First-principles data

When cubic Ta4Ni2C in No. 227 is calculated with r2SCAN, the bulk modulus K is 244 GPa.
When monoclinic Cs2Ca2TeO6(001) surface in No. 12 is calculated with r2SCAN, the surface energy is 0.19 J m⁻².
When rhombohedral La3Mn2Sb3O14 in No. 166 is calculated with HSE06, the formation energy is -2.37 eV per atom.
We ran r2SCAN on orthorhombic Y6In3O in No. 36 and found that its volume per atom is 27.3 Å^3/atom.
We ran r2SCAN on orthorhombic Hg2CdTe2Se in No. 44 and found that its bulk modulus K is 43 GPa.
When a (021)-oriented surface of orthorhombic phosphorus oxybromide (POBr3) in No. 62 is calculated with r²SCAN+rVV10, the surface energy is 0.13 J m⁻².
When Mg2Rh3Bi in P-3m1 is calculated with r2SCAN, the bulk modulus K is 140 GPa.
We ran HSE06 on tetragonal LuCrO4 in No. 141 and found that its formation energy is -2.53 eV per atom.
When triclinic RbCdGeAs2 in No. 2 is calculated with r2SCAN, the r2SCAN-calculated ε_inf is 8.66.
We ran r2SCAN on hexagonal Lu2Co2I in No. 194 and found that its elastic shear modulus is 30 GPa and its modulus of elasticity is 78 GPa.
When triclinic Bi2FeGaO6 in No. 1 is calculated with r²SCAN+U, the bulk modulus K is 82 GPa.
When Bi2ClF5 in P21/m is calculated with an optimally tuned hybrid (PBE-based), the optimally tuned αSR is 36.6 % and the spread Ω of the Wannier function used in the optimal tuning is 1.32 Å².